DFT results

At the ωB97X-D3(BJ) level, gaseous CuCl(CNMe)⁺ (doublet, cation of: chloro(methyl isocyanide)copper) shows a zero-point energy of 1.333 eV, a lowest harmonic wavenumber of 27 cm-1 and a highest harmonic wavenumber of 3199 cm-1.

According to RPBE//r²SCAN+rVV10, the etch step (*Si)SiBr3 → *SiBr + SiBr2(g) (SiBr2 leaving; once the site has reacted with 2 HBr) on H-terminated Si(100)-(2×1) (one H per dimer atom) (cell area 1.18 nm²) (remark: r2SCAN+rVV10 missed its lab check on barriers; the saddle may be that of another motion) has an activation barrier of 1.13 eV and an overall barrier (largest rise from any state to a later one, desorption included) of 1.25 eV.

According to r²SCAN+rVV10, a surface W atom (bonded to 10 W, and to N of the adsorbate; 0.1 Å above the adsorbate-free surface's top heavy atom) beside intact adsorbed pyridine on bare W(110) surface (0.88 nm⁻² coverage) has a shortest bond length W-W of 2.74 Å, a longest bond length W-W of 3.20 Å and a bond length W-N (to the adsorbate) of 2.08 Å.

According to r²SCAN on rescaled RPBE geometries, the F–vacancy complex in Co (space group Fm$\bar{3}$m) (ferromagnetic, F coordinated by 9 Co, including the vacancy formation energy, referenced to HF with H$_2$ released) (remark: not checked against measurements; this functional tends to overestimate metals' moments) has a solution energy (without zero-point energy) of 3.22 eV and a solution energy (with zero-point energy from RPBE) of 3.13 eV.

According to RPBE//r²SCAN+rVV10, the reaction Hf* + 4 F* + 4 Si(CH3)3(OCH3)(g) → Hf vacancy + Hf(OCH3)4(g) + 4 SiF(CH3)3(g) at a top Hf atom (originally bonded to already come out onto the surface, 6.3 Å from its site, and has 6 F) on fluorinated monoclinic HfO2(-111), with 18.3 F per nm² (in a rebuilt form of the surface, 1.31 nm² cell) (remark: r2SCAN+rVV10 missed its lab check on which materials etch; the surface has many rebuilt forms, and lower ones may exist; the surface is metastable, as it has a lower form) has an overall reaction energy per atom removed of 0.68 eV.

At the HSE06 level, one added water molecule (whole or as two hydroxyls) in amorphous In-Ga oxide (In:Ga = 3:1) (at a site beside a void where it rests at charge 0 as two hydroxyls, with O bonded to Ga at 2.17 Å, In at 2.21 Å, In at 2.29 Å, and O bonded to In at 2.16 Å, In at 2.19 Å, In at 2.35 Å) (remark: a learned potential made the glass; not checked against measurements, and a related check on crystals missed; one site in one model) shows an energy as two hydroxyls less that as the whole molecule of -1.46 eV.

According to r²SCAN+rVV10+SOC, an adatom of Cl on free-standing monolayer 1T-ZrSe2 (remark: a shallow level, mostly set by the cell's size; depends on the cell's size; one charge is never the lowest in HSE06 (negative U); such values missed their lab check) has a transition level above valence band (0/-1) of 0.15 eV, a transition level below conduction band (0/-1) of 0.54 eV and a transition level relative to the vacuum level (0/-1) of -5.68 eV.

At the r2SCAN level, an O atom (bonded to 2 Ga and 1 Zn at 1.85 to 2.01 Å) in amorphous In-Ga-Zn-O (In:Ga:Zn = 1:3:2) (no defects, quench #5) (remark: such values missed their lab check; a learned potential made the glass) shows a quadrupole coupling C_Q of ¹⁷O of 3.98 MHz and a field-gradient asymmetry η of 0.58.